{"compound": "NaLaS₂", "space_group": "P6₃/mmc", "method": "DD-r²SCANH with spin-orbit coupling", "smallest vertical gap relative to the band gap E_g, both from DD-r2SCANH [eV]": 0.26}
{"compound": "ThFe2Co3", "space_group": "Cmmm", "method": "r2SCAN", "magnetic moment [μB per atom]": 1.5}
{"compound": "ThCl₄", "space_group": "I422", "method": "r²SCAN+rVV10", "E_form [eV atom⁻¹]": -2.5, "lab value": "ThCl4 (I41/amd): formation enthalpy = -285 kcal/mol (298 K)"}
{"compound": "ordered Mg₀.₇₅Zn₀.₂₅Se", "space_group": "Cm", "method": "HSEsol", "magnetic moment [μB per atom]": 0.0}
{"compound": "Cs₃InSn₄", "space_group": "Pmn2₁", "method": "r2SCAN", "magnetic moment [μB per atom]": 0.0}
{"compound": "Ca₂VBr₃Cl₃", "space_group": "P2/m", "method": "PBE", "E_form [eV atom⁻¹]": -1.8}
{"compound": "LuCuMo₂O₈", "space_group": "P-1", "system": "temperature: 1200", "method": "PET-MAD corrected by r²SCAN, by classical dynamics", "mean CLTE, 300 K to 1200 K (MD, DFT-corrected potential) [×10⁻⁶ K⁻¹]": 12.0}
{"compound": "Heusler Ru₂TiGa", "space_group": "Fm-3m", "method": "r2SCAN", "E_form [eV atom⁻¹]": -0.7}
{"compound": "RbPt₄P", "space_group": "P-1", "system": "without spin polarization", "method": "r2SCAN", "D_calc [g/cc]": 9.20, "E_coh [eV atom⁻¹]": 4.79, "electronic density of states at the Fermi level N(E_F) [per eV per atom]": 0.303}
{"compound": "CsAuO₂", "space_group": "Pmma", "method": "r²SCANh", "calculated minimum direct band gap [eV]": 3.18, "D_calc [g/cc]": 5.70, "decomposition energy ΔE_d (compound minus competing phases) [meV per atom]": 76}
{"compound": "InCl", "space_group": "Fm-3m", "method": "PBE", "calculated minimum direct band gap [eV]": 1.59}
{"compound": "SnBr₂", "space_group": "I4₁/amd", "method": "r²SCAN+rVV10", "E_form [eV atom⁻¹]": -0.8, "lab value": "SnBr2 (Pnma): formation enthalpy = -63.6 kcal/mol (single crystal, 298 K)"}